[r²SCAN] SrHf2CoP4 in P3m1 (remark: the magnetic order is undecided): magnetic moment = 0.06 Bohr magnetons per atom
[r²SCAN] GeNbO in P-42_1m, No. 113 (remark: the magnetic order is undecided): magnetic moment = 0.03 Bohr magnetons per atom
[r²SCAN+rVV10] Mg4Se3S in R3m: magnetic moment = 0.00 Bohr magnetons per atom
[r²SCAN] Co2LiRh in P4/mmm, No. 123: magnetic moment = 1.20 Bohr magnetons per atom
[r²SCAN] CuGe3 in P-3m1: magnetic moment = 0.00 Bohr magnetons per atom
[r²SCAN] CO4Ti4 in C2/m, No. 12: magnetic moment = 0.00 Bohr magnetons per atom
[r²SCAN] N5Ti3Y in Cmcm, No. 63: magnetic moment = 0.00 Bohr magnetons per atom
[r²SCAN] GaLuO in R-3, No. 148: magnetic moment = 0.00 Bohr magnetons per atom